| Crystal | System | Theory | Remark | Gallium-71 quadrupolar coupling C_Q [MHz] |
|---|---|---|---|---|
| a-InGaZnO4 at a low density of 5.53 g/cm³ | Ga atom (bonded to 4 O at 1.80 to 1.89 Å), pristine, quenched model 7 | LAK on r2SCAN geometries | such values missed their lab check; a learned potential made the glass | 19.0 |